Computed values

amorphous Ga-Zn oxide (Ga:Zn = 1:2), Ga atom (bonded to 4 O at 1.79 to 1.93 Å), defect-free, quenched sample 2 by LAK on r2SCAN geometries (remark: such values missed their lab check; a learned potential made the glass) -> ⁷¹Ga quadrupolar coupling constant C_Q -20.7 MHz